Simulation summary

With scalar-relativistic MP2, we obtain for an isolated system of one neutral copper atom and one neutral hafnium atom (state: lowest found, energy reference: free atoms) (remark: not checked against measurements; lacks spin-orbit coupling, which matters here; less sure, as one determinant describes the pair poorly) an interaction energy (1 Å apart) of 139.7 eV, an interaction energy (1.1 Å apart) of 84.75 eV, an interaction energy (1.2 Å apart) of 51.26 eV and an interaction energy (2 Å apart) of -0.080 eV.
Calculations on interstitial Cl in ZrSi in Cmcm with r²SCAN yield a relaxation volume (192-site supercell) of 22.8 Å³, a distance from the defect atom to the nearest Zr atom of 2.37 Å and a Bader charge of the Cl defect atom of -1.07 e.
With r²SCAN, we obtain for W diffusion via vacancies in cubic Al$_{3}$Sc in Pm$\bar{3}$m (substitutional on the Al site, paired with V_Al) a Bader charge of W (at the transition state) of -1.95 e, a magnetic moment of W (at the transition state) of 0.0 μB, a relaxation volume (at the transition state) of -1.3 Å³, a shortest W-Al distance (at the transition state) of 2.53 Å and a shortest W-Sc distance (at the transition state) of 2.76 Å.
With r²SCAN, we obtain for a Ga atom (bonded to 4 O; 2.68 Å from the defect) at interstitial H (charge -1; as H on metal; nearest metals In at 1.8 Å, Ga at 2.7 Å, Zn at 2.8 Å, Ga at 3.1 Å and In at 3.3 Å) in a-InGaZnO$_{4}$ at a low density of 4.75 g/cm³ (remark: such values missed their lab check; a learned potential made the glass; usually not the lowest form at this charge) a quadrupole coupling C_Q of ⁷¹Ga of -14.4 MHz and a field-gradient asymmetry η of 0.12.
With HSE06 ΔSCF on r2SCAN geometries, we obtain for a Mg–P defect pair (Mg$_\text{Si}$–P$_\text{Si}$) in β-Si$_{3}$N$_{4}$ (charge -1, atom: Mg with 4 N at 1.93 to 1.98 Å, part of the defect) (remark: such values missed their lab check, which had only other elements; the frozen core may make Mg's shifts 10 to 20% too large) a core-level Mg 2p binding-energy shift (relative to Mg on Si's site at charge -2) of 0.73 eV.
Calculations on the step in which adsorbed AlH(CH$_{3}$)$_{2}$Br and adsorbed TiBr$_{3}$ react to give adsorbed Ti(CH$_{3}$)Br$_{3}$ and adsorbed AlH(CH$_{3}$)Br on Al-terminated Al$_{3}$Ti(110) with harmonic transition-state theory on optB88-vdW//rev-vdW-DF2 (remark: the same calculation in rev-vdW-DF2 missed its lab check on barriers; the program warned about an electronic state) yield a log10 of the forward rate constant in s⁻¹ (200 °C, per site at unit coverages) of 7.4, a log10 of the forward rate constant in s⁻¹ (300 °C, per site at unit coverages) of 8.2, a log10 of the forward rate constant in s⁻¹ (400 °C, per site at unit coverages) of 8.7 and a log10 of the backward rate constant in s⁻¹ (300 °C, per site at unit coverages) of 6.1.
With rev-vdW-DF2//r2SCAN+rVV10, we obtain for HfCl4 adsorbed on a full inhibitor layer of butylphosphonic acid (bound by BuPO3H2 + H* → PC4H10O3* + H2; 5.1 per nm²), less one molecule per cell, on H-passivated Si(100)-2×1 with each dimer atom bonded to one H (1.18 nm² supercell) (remark: not checked against measurements) a molecular adsorption energy (negative if bound) of -0.81 eV.
Calculations on H substituting for Si in an off-center position in orthorhombic PtSi in Pnma with PBEsol (remark: not checked against measurements; the crystal distorts easily, so it may depend on the cell) yield a formation energy relative to that of H's most stable site (extreme Pt-rich limit, where a native defect costs no energy) of 0.00 eV, a formation energy relative to that of H's most stable site (extreme Si-rich limit, where a native defect costs no energy) of 0.60 eV and a formation energy relative to that of H's most stable site (chemical potentials midway between their two extremes) of 0.00 eV.
Calculations on the gas-phase dissociative electron attachment e⁻ + Mo(EtCp)(CO) → Mo(CO) + EtCp⁻ with PBE0-D3(BJ)//ωB97X-D3(BJ) (remark: not checked against measurements) yield a thermochemical threshold energy at 0 K of 2.37 eV.
With r2SCAN+rVV10, we obtain for the reaction Mg(CH3)* + Cl* → Mg vacancy + MgCl(CH3)(g) at a top Mg atom (originally bonded to 5 Cl) on MgCl$_{2}$(10$\bar{1}$4) facet (1.56 nm² surface cell) (remark: not checked against measurements) a desorption energy of the etch product of 2.80 eV.
Calculations on gaseous AsCl2(NCO)⁻ (doublet, anion of: dichloro(isocyanato)arsine) with ωB97X-D3(BJ) yield a Hirshfeld charge on the As atom of 0.22 e, a least positive Hirshfeld charge on one Cl atom of -0.45 e, a most positive Hirshfeld charge on one Cl atom of -0.43 e, a Hirshfeld charge on the isocyanato ligand of -0.34 e, a Hirshfeld spin population on the As atom of 0.78 and a lowest Hirshfeld spin population on one Cl atom of 0.05.
Calculations on the gas-phase reaction SbEt3 + H2O → SbEt2(OH) + C2H6 with ωB97M-V//PBE0-D3(BJ) (remark: not checked against measurements; the barrier from the reactants' complex may be much higher) yield an activation enthalpy at 298 K (one step, from separated reactants) of 184.2 kJ/mol, a Gibbs energy of activation at 298 K and 1 bar (one step, from separated reactants) of 227 kJ/mol, a Gibbs energy of activation at 500 K and 1 bar (one step, from separated reactants) of 257 kJ/mol and a Gibbs energy of activation at 700 K and 1 bar (one step, from separated reactants) of 286 kJ/mol.
Calculations on the reaction Zn(C2H5)2F* + RuOF3* → RuO(C2H5)F3* + Zn(C2H5)F* on Ru(0001) with harmonic transition-state theory on rev-vdW-DF2 (remark: this method missed its lab check on barriers; further bonds break past the saddle) yield a log10 of the forward rate constant in s⁻¹ (200 °C, per site at unit coverages) of 5.8, a log10 of the forward rate constant in s⁻¹ (300 °C, per site at unit coverages) of 7.0, a log10 of the forward rate constant in s⁻¹ (400 °C, per site at unit coverages) of 7.9 and a log10 of the backward rate constant in s⁻¹ (300 °C, per site at unit coverages) of 3.4.
Calculations on SF$_{6}$ adsorbate on the (0001) surface of α-quartz SiO$_{2}$ with a geminal silanol coverage of 9.7 per nm² (molecular adsorption, coverage 0.70 nm⁻²) with r2SCAN+rVV10 yield a net Bader charge on the adsorbate of -0.02 e and a vacuum level shift on adsorption of -0.07 eV.
With harmonic transition-state theory on optB88-vdW//rev-vdW-DF2, we obtain for the reaction Mo(N(CH3)2)3(NH2)* → Mo(N(CH3)2)3(NH)* + H* on Mo/N-terminated β-Mo2N(001) (remark: the same calculation in rev-vdW-DF2 missed its lab check on barriers) a log10 of the forward rate constant in s⁻¹ (200 °C) of 5.0, a log10 of the forward rate constant in s⁻¹ (300 °C) of 6.4, a log10 of the forward rate constant in s⁻¹ (400 °C) of 7.4 and a log10 of the backward rate constant in s⁻¹ (300 °C, per site at unit coverages) of 0.9.
Calculations on the decomposition of gaseous RuF2(CO)4⁻ (loosely associated fragments) into neutral RuF(CO)4 and the F⁻ anion with ωB97M-V//ωB97X-D3(BJ) (remark: not checked against measurements) yield a dissociation energy at 0 K of 2.18 eV.
With r²SCAN, we obtain for an Y substitutional on Ta (Y$_\text{Ta}$) in B-Ta$_{2}$O$_{5}$ a Bader charge of the Y atom (defect charge 0) of 2.27 e and a Bader charge of the Y atom (defect charge -2) of 2.27 e.
With harmonic transition-state theory on RPBE//rev-vdW-DF2, we obtain for the conversion of surface-bound cyclo[CH(SiH)CHCHCHCH] to surface-bound cyclo[CH(Si)CHCHCHCH] and one hydrogen adatom on the scandium/silicon-terminated (010) face of ScSi (cell edges c < a < b) (remark: the program warned about an electronic state) a log10 of the forward rate constant in s⁻¹ (200 °C) of 9.4, a log10 of the forward rate constant in s⁻¹ (300 °C) of 10.1 and a log10 of the forward rate constant in s⁻¹ (400 °C) of 10.6.
With PBEsol, we obtain for cluster of 6 Cu atoms on Ir(111) (lowest-energy geometry found, no chemical reaction with the support) (remark: the same calculation in r2SCAN+rVV10 missed its lab check) a binding energy per atom against isolated adatoms (positive if bound) of 0.30 eV, an energy to detach one atom as an isolated adatom of 0.44 eV, an energy per atom relative to the bulk metal of 0.19 eV, a binding energy per atom against free atoms (positive if bound) of 3.89 eV, an energy to split into adsorbed clusters of 4 and 2 atoms of 0.73 eV and an energy to split into adsorbed clusters of 3 and 3 atoms of 0.63 eV.
With r²SCAN, we obtain for Gd,Nb co-doped antipolar orthorhombic Pbca HfO$_{2}$ with 3.12% Gd and 3.12% Nb on the cation sites (0 GPa, Hf$_{30}$GdNbO$_{64}$ quasirandom supercell, single configuration) (remark: not checked against measurements) a shortest edge of the pseudocubic cell of 5.015 Å, a middle edge of the pseudocubic cell of 5.071 Å and a longest edge of the pseudocubic cell of 5.236 Å.
With r2SCAN on HSE06 geometries, we obtain for a H–O defect pair (H$_\text{i}$–O$_\text{i}$) in monoclinic ZrO$_{2}$ in P2$_{1}$/c (charge 0, spin 1/2, about C1 symmetry, nucleus: Zr with 8 O at 2.10 to 2.40 Å, 2.21 Å from the atom with the most spin) (remark: this charge is never the stable one) a net spin on the atom (in its Voronoi cell) of -0.009 electrons.
With r2SCAN-D4//ωB97X-D3(BJ), we obtain for dissociative electron attachment to gas-phase PbOCl yielding Cl⁻ and PbO (remark: not checked against measurements) a thermochemical threshold energy at 0 K of -1.47 eV.
Calculations on an isolated Rh adatom on the clean (010) surface of NiSi (space group Pnma, shortest axis b) with transition-state theory on r2SCAN+rVV10 (remark: this method missed its lab check on barriers; probably depends on the cell's size; the thin slab distorts; the surface is metastable, as it has a lower form) yield a rate per path of hopping in the easiest direction (25 °C) of 7.4e-11 s⁻¹, a rate per path of hopping in the easiest direction (100 °C) of 2.8e-06 s⁻¹, a rate per path of hopping in the easiest direction (250 °C) of 0.47 s⁻¹ and a rate per path of hopping in the easiest direction (400 °C) of 370 s⁻¹.
With r2SCAN+rVV10//rev-vdW-DF2, we obtain for the fragmentation of adsorbed CHCHCHC into CHCHC and CH adspecies on Al-terminated RuAl(100) (remark: not checked against measurements) a reaction energy (each species adsorbed separately) of 0.66 eV.